Y_Hf–V_O complex at the 180° (010) domain wall in orthorhombic Pca2_1 Hf0.5Zr0.5O2, charge state +1, 3-fold O site, defect positions (0, 0, 0) and (0.25, -0.25, -0.25) in the cell of the nonpolar parent phase, alternating cation layers along c, tetragonal pattern and polar-layer registry preserved, 1 defect/53 Å² of wall, O atoms stay in their cation tetrahedra as the wall advances by r²SCAN on r²SCAN+rVV10 geometries (remark: not checked against measurements) -> pristine-wall migration barrier for the same area of wall 0.158 eV
Y_Hf–V_O complex at the 180° (010) domain wall in orthorhombic Pca2_1 HfO2, wall propagation by O passage through the cation plane, tetragonal mode flipped with zero polar-layer shift (local Pbca stacking), total defect charge +1, sites (0, 0, 0) and (0.25, -0.25, 0.25) of the nonpolar prototype cell, 3-fold O site, areal pair density 1/(53 Å²) by HSE06 on r²SCAN+rVV10 geometries (remark: not checked against measurements) -> pristine-wall migration barrier for the same area of wall 0.930 eV
a vacancy of O at the 180° domain wall on (010) in polar orthorhombic (Pca21) HfO2, with the tetragonal pattern reversed and the polar layers in register, which is locally Pbca, charge +2, defect at (0.25, 0.25, 0.25) of the non-polar parent's cell, 4-fold O site, one defect per 53 Å² of wall, wall moving with oxygen crossing the cation plane by PBEsol on r²SCAN+rVV10 geometries (remark: not checked against measurements) -> pristine-wall migration barrier for the same area of wall 0.806 eV
Gd in place of Hf at the head-to-tail 90° domain wall on (011) in polar orthorhombic (Pca21) HfO2, a twin that exchanges b and c, by the operation (a,c,b), charge -1, defect at (0.5, 0.5, 0) of the non-polar parent's cell, one defect per 74 Å² of wall, wall moving with oxygen staying in its cation tetrahedron by r²SCAN on r²SCAN+rVV10 geometries (remark: not checked against measurements) -> pristine-wall migration barrier for the same area of wall 0.064 eV
Y_Zr–V_O complex at the 180° (010) domain wall in orthorhombic Pca2_1 ZrO2, wall propagation by O passage through the cation plane, tetragonal mode flipped with zero polar-layer shift (local Pbca stacking), total defect charge +1, sites (0, 0, 0) and (-0.25, -0.25, 0.25) of the nonpolar prototype cell, 3-fold O site, areal pair density 1/(54 Å²) by r²SCAN on r²SCAN+rVV10 geometries (remark: not checked against measurements) -> pristine-wall migration barrier for the same area of wall 0.688 eV
La_Hf–V_O complex at the 180° (010) domain wall in orthorhombic Pca2_1 HfO2, wall propagation by O passage through the cation plane, tetragonal mode flipped with zero polar-layer shift (local Pbca stacking), total defect charge +1, sites (0, 0, 0) and (-0.25, -0.25, -0.25) of the nonpolar prototype cell, 3-fold O site, areal pair density 1/(53 Å²) by r²SCAN on r²SCAN+rVV10 geometries (remark: not checked against measurements) -> pristine-wall migration barrier for the same area of wall 0.856 eV
Sr_Hf–V_O complex at the 180° (100) domain wall in orthorhombic Pca2_1 HfO2, with the tetragonal pattern reversed and the polar layers in register, charge 0, defect at (0, 0, 0) and (0.25, -0.25, 0.25) of the non-polar parent's cell, 3-fold O site, one defect per 51 Å² of wall, wall moving with oxygen crossing the cation plane by r²SCAN on r²SCAN+rVV10 geometries (remark: not checked against measurements) -> pristine-wall migration barrier for the same area of wall 0.090 eV
missing Al atom at the 180° domain boundary on (10-10) in wurtzite-phase AlN, zigzag inversion domain boundary (IDB*), charge state q = -3, one defect per 185 Å² of wall, planar wall motion by LDA on r²SCAN+rVV10 geometries (remark: not checked against measurements) -> pristine-wall migration barrier for the same area of wall 5.791 eV
180° domain wall on (010) in ferroelectric orthorhombic Pca2_1 HfO2 with Al substituted for Hf at the wall, with the tetragonal pattern reversed and the polar layers in register, which is locally Pbca, at +1% biaxial strain across the polar axis, charge -1, defect at (0, 0, 0) of the non-polar parent's cell, one defect per 53 Å² of wall, wall moving with oxygen crossing the cation plane by HSE06 on r²SCAN+rVV10 geometries (remark: not checked against measurements) -> pristine-wall migration barrier for the same area of wall 0.973 eV
180° domain wall on (010) in ferroelectric orthorhombic Pca2_1 HfO2 with N substituted for O at the wall, with the tetragonal pattern reversed and the polar layers in register, which is locally Pbca, charge -1, defect at (0.25, 0.75, 0.25) of the non-polar parent's cell, 3-fold O site, one defect per 53 Å² of wall, wall moving with oxygen staying in its cation tetrahedron by HSE06 on r²SCAN+rVV10 geometries (remark: not checked against measurements) -> pristine-wall migration barrier for the same area of wall 1.934 eV
polar orthorhombic Pca2₁ Hf0.5Zr0.5O2 with an O vacancy at the 180° domain wall on (010), Pbca-like wall with tetragonal mode reversed and polar layers in registry, layered cation order along c, q = +2, defect at (0.25, 0.25, 0.25) in the nonpolar parent cell, 4-fold coordinated O site, one defect per 53 Å² of wall, wall motion with O passing through the cation plane by r²SCAN+rVV10 (remark: not checked against measurements) -> pristine-wall migration barrier for the same area of wall 0.743 eV
Si substituting for Al at the 180° domain wall on (21-30) in wurtzite AlN, IDB*-type boundary kinked every 2½ cells, advancing by displacement of its kinks, defect in the +1 charge state, 123 Å² of wall per defect by PBEsol on r²SCAN+rVV10 geometries (remark: not checked against measurements) -> pristine-wall migration barrier for the same area of wall 1.397 eV
Mg substituting for Al at the 180° domain wall on (10-10) in wurtzite AlN, zigzag IDB*, +2% biaxial strain perpendicular to c, q = -1, 93 Å² of wall per defect, moving wall constrained to stay flat by r²SCAN on r²SCAN+rVV10 geometries (remark: not checked against measurements) -> pristine-wall migration barrier for the same area of wall 2.541 eV
substitutional W on the Ti site at the 180° domain wall lying in the (100) plane of tetragonal PbTiO3, epitaxially strained to SrTiO3 (a and b fixed), charge state q = +2, defect at fractional coordinates (0.5, 0.5, 0.5) of the non-polar parent cell, one defect per 65 Å² of wall, planar wall motion by LDA on r²SCAN+rVV10 geometries (remark: not checked against measurements; may not be converged with the cell's length) -> pristine-wall migration barrier for the same area of wall 0.360 eV
substitutional Na on the Pb site at the 180° domain wall lying in the (100) plane of tetragonal PbTiO3, epitaxially strained to SrTiO3 (a and b fixed), charge state q = -1, defect at fractional coordinates (0, 0, 0) of the non-polar parent cell, one defect per 65 Å² of wall, planar wall motion by PBEsol on r²SCAN+rVV10 geometries (remark: not checked against measurements) -> pristine-wall migration barrier for the same area of wall 0.317 eV
a proton bound to O at the 180° domain wall on (100) in polar orthorhombic (Pca21) ZrO2, with the tetragonal pattern reversed and the polar layers in register, charge +1, defect at (0.25, 0.75, 0.25) of the non-polar parent's cell, 3-fold O site, one defect per 51 Å² of wall, wall moving with oxygen crossing the cation plane by HSE06 on r²SCAN+rVV10 geometries (remark: not checked against measurements) -> pristine-wall migration barrier for the same area of wall 0.079 eV
polar orthorhombic Pca2₁ HfO2 with a proton bound to O at the 180° domain wall on (100), tetragonal mode in phase across the wall, in-register polar layers, +1 charge state, defect position (0.25, 0.25, 0.25) in nonpolar parent cell units, O site of coordination number 4, one defect every 51 Å² of wall, non-crossing wall motion (O within its cation tetrahedron) by PBEsol on r²SCAN+rVV10 geometries (remark: not checked against measurements; depends on the cell's width) -> pristine-wall migration barrier for the same area of wall 0.321 eV
Si in place of Hf at the 180° domain wall on (010) in polar orthorhombic (Pca21) HfO2, with the tetragonal pattern reversed and the polar layers in register, which is locally Pbca, at +1% biaxial strain across the polar axis, charge 0, defect at (0, 0, 0) of the non-polar parent's cell, one defect per 53 Å² of wall, wall moving with oxygen crossing the cation plane by HSE06 on r²SCAN+rVV10 geometries (remark: not checked against measurements) -> pristine-wall migration barrier for the same area of wall 0.973 eV
a vacancy of O at the 180° domain wall on (100) in polar orthorhombic (Pca21) ZrO2, with the tetragonal pattern reversed and the polar layers in register, charge +2, defect at (0.25, 0.75, 0.25) of the non-polar parent's cell, 3-fold O site, one defect per 51 Å² of wall, wall moving with oxygen crossing the cation plane by LDA on r²SCAN+rVV10 geometries (remark: not checked against measurements) -> pristine-wall migration barrier for the same area of wall 0.103 eV
Ge substituting for Al at the 180° domain wall on (21-30) in wurtzite AlN, IDB*-type boundary kinked every 2½ cells, advancing by displacement of its kinks, defect in the +1 charge state, 82 Å² of wall per defect by r²SCAN on r²SCAN+rVV10 geometries (remark: not checked against measurements) -> pristine-wall migration barrier for the same area of wall 1.027 eV
Sc in place of Li at the 180° domain wall on (11-20) in R3c LiNbO3, the Y wall, charge +2, defect at (0.25, 0.25, 0.25) of the non-polar parent's rhombohedral cell, one defect per 82 Å² of wall by HSE06 on r²SCAN+rVV10 geometries (remark: not checked against measurements) -> pristine-wall migration barrier for the same area of wall 0.219 eV
missing N atom at the 180° domain boundary on (21-30) in wurtzite-phase GaN, IDB*-type boundary kinked every 2½ cells, advancing by displacement of its kinks, defect in the +3 charge state, 87 Å² of wall per defect by HSE06 on r²SCAN+rVV10 geometries (remark: not checked against measurements) -> pristine-wall migration barrier for the same area of wall 1.137 eV
180° domain wall on (110) in ferroelectric orthorhombic Pca2_1 Hf0.5Zr0.5O2 with La substituted for Hf at the wall, with the tetragonal pattern reversed and the polar layers in register, cations ordered in planes that alternate along c, charge -1, defect at (0, 0, 0) of the non-polar parent's cell, one defect per 74 Å² of wall, wall moving with oxygen crossing the cation plane by r²SCAN+rVV10 (remark: not checked against measurements; depends on the cell's width) -> pristine-wall migration barrier for the same area of wall 0.245 eV